Calculated properties

aqueous Si-O scission with H3PO4 as the etching species (Si(OSiH3)F2-OSiH3 cluster for SiO2) (2 extra explicit H2O, [etchant] = 1 M, associative alternative to the lowest pathway found) was studied in ωB97M-V/SMD//B3LYP-D4 (remark: this method missed its lab check), where its ΔG‡ at 25 °C (maximum rise in G from the reactants or any prior minimum) equals 67.9 kJ mol⁻¹.
Within r²SCAN-D4/SMD//B3LYP-D4, the aqueous cleavage of the Si-Si bond of SiH3-SiH3 (a cluster model of silicon) by F⁻ (1 M etchant, 6 more waters treated explicitly, associative channel) (remark: this method missed its lab check; rough, as its top isn't a saddle) is found to have a ΔG‡ at 25 °C (maximum rise in G from the reactants or any prior minimum) of 92.8 kJ mol⁻¹ and a lg(k/s⁻¹) per bond from Eyring theory at 25 °C and c(etchant) = 1 mol/L of -3.5.
Within PBE0-D3(BJ)/SMD//B3LYP-D4, attack of two HF on the B–O bond of BF2-OSi(OH)3 (borosilicate glass cluster model) in water (3 additional explicit water molecules, 1 M preassociated etchant, alternative associative pathway, not the lowest path found) (remark: this method missed its lab check; rough, as a constrained structure stands in for a saddle) is found to have a ΔG‡ at 25 °C (maximum rise in G from the reactants or any prior minimum) of 84.1 kJ mol⁻¹.
the aqueous cleavage of the Si-C bond of SiF3-C≡CH (a cluster model of a low-k film, as made or after a plasma) by OH⁻ (1 M etchant, 3 more waters treated explicitly, associative channel) was studied in ωB97M-V/C-PCM//B3LYP-D4 (remark: this method missed its lab check), where its ΔG‡ at 25 °C (maximum rise in G from the reactants or any prior minimum) equals 83.1 kJ mol⁻¹ and its lg(k/s⁻¹) per bond from Eyring theory at 25 °C and c(etchant) = 1 mol/L equals -1.8.